{"compound": "TaTiCo₃Cu", "space_group": "R3m", "method": "r²SCAN+rVV10", "remark": "doubtful: the cells may be in different spin or electronic states, so their differences needn't come from the stated change", "atomic volume [Å³ per atom]": 12.3}
{"compound": "CdPb₄Se₂Te₃", "space_group": "C2/m", "system": "P = 1.5 GPa", "method": "DFT-PBEsol", "atomic volume [Å³ per atom]": 29.2}